{"formula": "CHF₃ adsorption complex on clean Ta(110)", "case": "coverage 0.81 per nm², intact", "xc": "r²SCAN+rVV10", "shortest bond from adsorbate F to surface Ta [Å]": 2.73, "largest change in C-F bond length on adsorption [Å]": 0.031, "largest change in C-H bond length on adsorption [Å]": 0.001}